the gas-phase dissociative electron attachment e⁻ + Ga(C5Me5)Me2 → GaMe2 + C5Me5⁻ | PBE0-D3(BJ)//ωB97X-D3(BJ) (remark: not checked against measurements) | thermodynamic threshold (T = 0 K): 1.40 eV
single Y adatom on suspended graphene with a 555-777 divacancy (3 pentagons, 3 heptagons) | RPBE on r²SCAN+rVV10 geometries (remark: not checked against measurements; an electronic state is unsure) | energy barrier for passing through the monolayer from the landing site: 6.05 eV